ferroelectric o-phase (Pca21) Hf<sub>0.5</sub>Zr<sub>0.5</sub>O<sub>2</sub> (001) layer between two grounded Ti-terminated TiN (111) contacts, 8 cation planes thick, ordered alloy, rock-salt TiN strained to fit the film, abrupt single-domain model, polarization counted from cubic fluorite, with Pt in place of the metal of the electrode's first plane at its top interface, polarized away from the top interface, at the interface that the polarization points away from by r2SCAN+rVV10 (remark: not checked against measurements; an electrode reconstructed; the film became distorted at an interface; the film reconstructed here) -> number of contacts per unit area between film O and electrode Pt atoms 7.6 per nm², minimum distance between O in the film and Pt in the electrode 2.00 Å, mean contact distance d(O_film–Pt_electrode) 2.02 Å, number of contacts per unit area between film Hf and electrode Pt atoms 11.4 per nm², minimum distance between Hf in the film and Pt in the electrode 2.74 Å, mean contact distance d(Hf_film–Pt_electrode) 3.46 Å
FE Hf<sub>0.5</sub>Zr<sub>0.5</sub>O<sub>2</sub>(111) (Pca2_1) between (111)-oriented platinum plates with no voltage across them, 6 cation planes thick, ordered alloy, fcc Pt strained to fit the film, abrupt single-domain model, polarization counted from cubic fluorite, with Ta in place of all the outermost cations and 1/2 O added for each outermost cation at its top interface, polarized toward the top interface, at the interface that the polarization points toward by r2SCAN+rVV10 (remark: not checked against measurements; an electrode reconstructed; the film reconstructed here) -> number of contacts per unit area between film O and electrode Pt atoms 6.6 per nm², minimum distance between O in the film and Pt in the electrode 2.27 Å, mean contact distance d(O_film–Pt_electrode) 2.34 Å, number of contacts per unit area between film Ta and electrode Pt atoms 13.3 per nm², minimum distance between Ta in the film and Pt in the electrode 2.52 Å, mean contact distance d(Ta_film–Pt_electrode) 3.15 Å